r²SCAN gives a Mn5PdPt4(30-1) slab (C2/m) a surface energy of 2.00 J/m².